Q: What does DFT (PBEsol) give for Pb5SnS2Te4 (space group Pm)?
A: The minimum optical phonon frequency ω$_{min}$ at the Γ point (imaginary modes negative) is 28.42 cm^-1.